According to HSE06+D3(BJ), ordered Al0.25In0.75OCl in Fmm2 has a bulk modulus B0 of 43 GPa.
According to PBEsol, Cs2SrCd2S4 in C2/m has a bulk modulus B0 of 27 GPa.
At the HSEsol level, Mg2Bi2O7 in C2/m shows a bulk modulus B0 of 89 GPa.
According to PBEsol, CaY2InN in P4/mmm has a bulk modulus B0 of 81 GPa.
According to PBEsol, Ni5In in C2/m has a bulk modulus B0 of 192 GPa.
According to PBEsol, InAlNSb in P3m1 has a bulk modulus B0 of 72 GPa.
At the PET-OMat-S+D3(BJ) (machine-learned potential) level, ordered Cd0.5Zn0.5S0.875Se0.125 in P3m1 shows a bulk modulus B0 of 63 GPa.
According to optB88-vdW, TiRuNiAl in F-43m has a bulk modulus B0 of 189 GPa.
At the PBEsol level, Ba2AlAu in Amm2 shows a bulk modulus B0 of 29 GPa.
According to HSE06, Ta3Cu in P4/mmm has a bulk modulus B0 of 190 GPa.
At the PBEsol level, Mn5Pt in Cmmm (remark: doubtful) shows a bulk modulus B0 of 182 GPa.
At the PET-OMAD-S (machine-learned potential) level, Ca3Y2LuRh6 in Cmmm shows a bulk modulus B0 of 86 GPa.
At the PBEsol level, ordered ScAuSn0.75Ge0.25 in P-43m shows a bulk modulus B0 of 103 GPa.
At the PET-OMat-S (machine-learned potential) level, LiFeCl6 in P-1 shows a bulk modulus B0 of 14 GPa.
According to PBEsol, NiCuAg3 in Cm has a bulk modulus B0 of 143 GPa.
According to PET-OMat-S (machine-learned potential), ZrPtGe in P-6m2 has a bulk modulus B0 of 154 GPa.